DD-r²SCAN run on gallium(III) nitride, substitutional As on the N site complexed with substitutional Mg on the Ga site, most stable configuration of each charge state (remark: the pair may not be bound; not checked against measurements) finished: minimum principal component of the elastic dipole tensor, charge state -1, Fermi level at the valence band maximum (positive for expansion) = 23.6 eV, intermediate principal value of the force dipole tensor (elastic dipole, positive for dilation of the crystal) in the -1 charge state, E_F at the valence band top = 25.3 eV, maximum principal elastic dipole, charge -1, E_F − E_VBM = 0 (positive for expansion) = 25.3 eV